{"formula": "CaPb2O2Br2", "sg": "C2/m", "xc": "rev-vdW-DF2", "density [g/cm³]": 6.31, "energy above competing phases [meV/atom]": 1}
{"formula": "bromide of Millon's base (Hg2NBr)", "xc": "HSE06 hybrid DFT", "calculated band gap [eV]": 2.1}
{"formula": "GdCrGe3", "sg": "P63/mmc", "xc": "r2SCAN meta-GGA", "volume [Å³ per atom]": 19}
{"formula": "4H-SiC, doped with 10^19.5 cm⁻³ Al, grown at 1550 °C with anion share 1 and 10^0 bar of hydrogen", "xc": "VASP (PBEsol)", "remark": "hydrogen from H2 or its compound with the anion, whichever gives it the lower chemical potential", "log10 of the holes per cm³": 18.75, "acceptor level [eV]": 0.160, "supersaturation [eV]": -0.400}
{"formula": "monoclinic Li3TcO5(001) slab", "sg": "C2/m", "xc": "r2SCAN+rVV10", "ionization potential [eV]": 7.4}
{"formula": "tetragonal La2SnSb3", "sg": "P-4m2", "xc": "r2SCAN+rVV10", "formation energy [eV per atom]": -0.9}
{"formula": "Si: silicon with 1 B and 3 N added, and 3 Si removed, structure 7c1ebe", "xc": "Our DFT code (PBEsol)", "energy from the start [eV]": -0.50}
{"formula": "CrB-type VB", "sg": "Cmcm", "xc": "r2SCAN+rVV10", "density [g/cm³]": 5.74, "energy above competing phases [meV/atom]": -57, "cohesive energy [eV/atom]": 6.55, "states at Fermi level [per eV per atom]": 0.28, "lab value": "density = 5.44 g/cm³ (CrB type, pycnometry)"}
{"formula": "CuInSe2, doped with 10^15 cm⁻³ Zn, grown at 350 °C with anion share 1 and copper share 0.86", "xc": "VASP (PBEsol)", "log10 of the holes per cm³": 20.73, "acceptor level [eV]": 0.0386, "log10 of the compensating charge per cm³": 18.4, "supersaturation [eV]": -0.778}
{"formula": "CaPdH2", "sg": "P4/mmm", "case": "(110) surface", "xc": "r2SCAN meta-GGA", "work function [eV]": 3.8}
{"formula": "Pt3In/Re(0001) under −1% strain at 200 °C", "xc": "RPBE energies in a Boltzmann average over cells with 0 to 3 CO", "CO coverage [ML]": 0.00}
{"formula": "rhombohedral Ac2AsTe", "sg": "R-3m", "xc": "GGA-PBEsol", "formation energy [eV per atom]": -1.6}